r2SCAN meta-GGA predicts that the (01-18) surface of CdGaSbTe [R3m] has a surface formation energy of 0.37 J m⁻². HSE06 hybrid DFT gives monoclinic Ca2FeTaO6 [P2_1/m] a theoretical direct gap E_g^dir of 3.51 eV and a theoretical E_g^SOC of 3.43 eV. r2SCAN meta-GGA gives trigonal ZrNb2C3 [P-3m1] a calculated density of 7.34 g/cm^3, an energy above the convex hull of competing phases of 6 meV/atom, a crystal binding energy relative to isolated atoms of 7.68 eV/atom and a N(E_F) of 0.28 per eV per atom. r2SCAN meta-GGA gives orthorhombic HfZrO [Pmn2_1] a K_0 of 174 GPa. r2SCAN+rVV10 predicts that orthorhombic Ba3CeTe7 [Imm2] has a calculated density of 5.77 g/cm^3, an energy above the convex hull of competing phases of 61 meV/atom and a crystal binding energy relative to isolated atoms of 4.12 eV/atom. r2SCAN meta-GGA predicts that Hf3Rh [Cmcm] has a K_0 of 118 GPa. r2SCAN meta-GGA predicts that a (01-12)-oriented rhombohedral NaPbF3 surface [R3c] has a surface formation energy of 0.30 J m⁻². r2SCAN, from the optical spectrum predicts that cubic Y3GaN [Pm-3m] has an intraband plasma frequency of 3.25 eV. strained cells' levels (r2SCAN, without spin-orbit coupling) gives orthorhombic Cd2ZnS3 [Imm2] a CBM deformation potential E_def of 4.7 eV. r2SCAN meta-GGA gives the (011) surface of Sc6Ni5 [Immm] (no spin) a work function of 3.08 eV. r2SCAN meta-GGA gives PbSc2S4 [Pnma] a phonon thermal conductivity κ_ph in the direction where it is highest, from the Boltzmann equation with r2SCAN at 300 K of 1.58 W/(m·K) and a κ_L(isotopically pure)/κ_L(natural) − 1 (r2SCAN, 300 K) of 0.67 %. HSE06 hybrid DFT gives Ga4Al2O9 [P-3c1] a theoretical direct gap E_g^dir of 5.70 eV. r2SCAN meta-GGA gives orthorhombic BaYCuTe3 [Cmcm] a magnetization M of 0.00 μB per atom. r2SCAN+rVV10 predicts that the (110) surface of Ga7AlSb8 [F-43m] has a surface formation energy of 0.70 J m⁻². HSEsol predicts that rhombohedral MgCoF6 [R-3] has an E_form of -2.47 eV/atom. r2SCAN meta-GGA predicts that YMg2Pt [Cmcm] has a magnetization M of 0.00 μB per atom. HSE06 hybrid DFT gives orthorhombic PbMg2O4 [Imma] a maximum phonon frequency ω_max at Γ (HSE06, no NAC) of 620 1/cm, a maximum IR mode intensity calculated with HSE06 of 1141 km/mol per formula unit, a volume-normalized sum of all IR mode intensities calculated with HSE06 of 49.08 km/mol per Å³, a HSE06 IR intensity ratio I_max/ΣI of 27 % and a ν (strongest IR line, HSE06) of 376 1/cm. r2SCAN meta-GGA predicts that tetragonal Ba4ZrTi3O12 [I4mm] has an E_form of -3.45 eV/atom. r2SCAN meta-GGA gives a (213)-oriented tetragonal Nb5Si3 surface [I4/mcm] a work function of 4.13 eV. Experiment gives CaO (NaCl structure, Fm-3m) a smallest direct gap of 6.88 eV (2 K, at X). evGW0 from r2SCAN predicts that CaO [Pm-3m] has a lowest direct quasiparticle bandgap at the evGW₀ level of 6.23 eV. G0W0 from r2SCAN, with spin-orbit coupling where it matters, at 300 K gives tetragonal BaTiO3 [P4mm] an n-type DOS effective mass m_d* at the G₀W₀ level of 1.46 m₀. r2SCAN meta-GGA predicts that monoclinic Ga2Te3 [Cc] has a hydrostatic piezoelectric charge coefficient of 2.0 pC/N, a maximum shear piezoelectric coefficient of 7.1 pC/N and a maximum thickness-shear mode (TSM) coupling k² of 0.5 %. r2SCAN meta-GGA predicts that Ba2PtGe3 [P6/mmm] has a modulus of elasticity in shear of 36 GPa and an E of 88 GPa. DD-RSH-CAM with spin-orbit coupling gives trigonal CaBi2O6 [P-31m] a theoretical bandgap of 3.91 eV. G0W0 from HSE06 with spin-orbit coupling gives orthorhombic BaHgSn2 [Cmcm] a signed inversion gap at the G0W0 level (negative when bands are inverted) of 0.33 eV and a G0W0 class margin of 0.33 eV. HSE06 hybrid DFT predicts that α-ZnP2O6 has a theoretical bandgap of 7.08 eV. phonons at Γ and the response to a field (r2SCAN+rVV10) gives trigonal MgHgSeS [P3m1] a static dielectric constant ε_s (AMSET input) of 12.0 and an effective polar phonon energy of 22 meV. HSEsol predicts that monoclinic Cu2HgSnTe3Se [Cm] has a magnetization M of 0.00 μB per atom. r2SCAN with independent particles and HSE06's gap, at 589 nm gives CaHg(CO3)2 [R-3] a birefringence at 589 nm (if below the direct band gap) of 0.223 and a refractive index at 589 nm (for photon energies below the direct gap) of 1.80. Measurements on Sm3CuGeS7 (P63) find a band gap of 2.29 eV (hexagonal, approximate). an optimally tuned hybrid predicts that hexagonal Sm3CuGeS7 [P6_3] (remark: 4f levels left out) has a theoretical bandgap of 2.97 eV. r2SCAN meta-GGA gives a (11-3)-oriented triclinic ordered Hf0.875Zr0.125O2 surface [P-1] an E_vac − E_VBM of 6.84 eV. Boltzmann equation in r2SCAN+U predicts that orthorhombic BaCu2O3 [Cmmm] has a wave-like tunneling fraction of the lattice thermal conductivity at 300 K from the Boltzmann transport equation with r2SCAN+U of 3.57 % and an average phonon linewidth-to-frequency ratio at 300 K from the Boltzmann transport equation with r2SCAN+U of 2.47 %.